A neutral native Cs interstitial in rhombohedral CsBe2BO3F2 (R32) (36-atom cell) was studied in DFT-r2SCAN, where its total magnetic moment per cell equals 1 μB and its maximum spin magnetic moment on a single atom equals 0.276 μB.
Within HSE06+D3(BJ), a Sb-on-Se substitution (next to 1 Cd and 3 Zn) in trigonal CdZnSSe (P3m1) (1 in 8) (remark: doubtful) is found to have a total magnetic moment per cell of 0.000 μB and a maximum spin magnetic moment on a single atom of 0.000 μB.
Si substituting for As (site 5 of 6) in In2AlAs3 (P3m1) (1 in 24) was studied in DFT-PBE (remark: doubtful: the moment doesn't fit the electron count, so bands are partly filled on this k-mesh), where its total magnetic moment per cell equals 0.555 μB and its maximum spin magnetic moment on a single atom equals 0.072 μB.
Within PBE+D3(BJ), a neutral Ga antisite on the S site in trigonal In3GaSe3S (P3m1) (32-atom cell) (remark: doubtful: the moment doesn't fit the electron count, so bands are partly filled on this k-mesh) is found to have a total magnetic moment per cell of 0.778 μB and a maximum spin magnetic moment on a single atom of 0.104 μB.